Calculated properties

clean (101̄0) surface of GaN, reaction GeH4(g) → GeH3* + H* (dissociative adsorption; GeH3 goes to the N atom and H to the Ga atom) at two bonded surface atoms (bare Ga and bare N), 1.32 nm² cell | r2SCAN+rVV10 | Ge-N distance at the transition state (a bond that the reaction forms): 2.36 Å | H-Ga distance at the transition state (a bond that the reaction forms): 1.74 Å | Ge-H distance at the transition state (a bond that the reaction breaks): 1.73 Å | lower bound on the transition state's imaginary frequency: 173 cm-1
Ge(100) (2×1) reconstructed surface with every dimer atom capped by one H, reaction Ge-H* + SiMe3(NMe2) → Ge-NMe2* + SiHMe3 (SiMe3(NMe2) = (dimethylamino)trimethylsilane), 1.28 nm² cell | r2SCAN+rVV10 | Ge-N distance at the transition state (a bond that the reaction forms): 2.01 Å | Si-H distance at the transition state (a bond that the reaction forms): 1.69 Å | Ge-H distance at the transition state (a bond that the reaction breaks): 1.94 Å | lower bound on the transition state's imaginary frequency: 109 cm-1